Si(111) with one F on each top Si atom, etch step ClF(g) → Cl (on the site's own Si) + F (on the site's own Si), with the surface's Si-Si (the named bond) and Si-F parted (the first reaction of ClF near the Si-Si back bond of (*Si)3SiF), 1.15 nm² slab cell / r2SCAN+rVV10 / ΔE_ZPE for the barrier measured from the adsorbed state: -0.05 eV / zero-point energy correction to the transition-state energy, relative to the separated reactants: -0.02 eV / ΔZPE of adsorption before reaction: 0.03 eV / ΔZPE of reaction (separated reactants → product): 0.06 eV
a-SiO₂ (4.1 OH/nm²), etch step (*O)SiF3 + CH3F(g) → *OCH3 + SiF4(g) (CH3F breaking the last Si-O back bond; once the site has reacted with 2 HF), initial d(Si-F) = 1.56, 1.57, 1.57 Å and d(Si-O) = 1.60 Å at the reacting Si, 1.60 Å bond broken, cell area 1.45 nm² / r2SCAN+rVV10 (remark: one patch of a glass that a learned potential made; one site of one small amorphous model; the surface is metastable, as it has a lower form) / zero-point vibrational energy (ZPVE) correction to the barrier height from the adsorbed state: -0.05 eV / ZPE correction to the transition-state energy relative to the separated reactants: -0.02 eV / ΔZPE for reactant adsorption: 0.04 eV / vibrational zero-point energy of the separated products relative to that of the separated reactants: 0.02 eV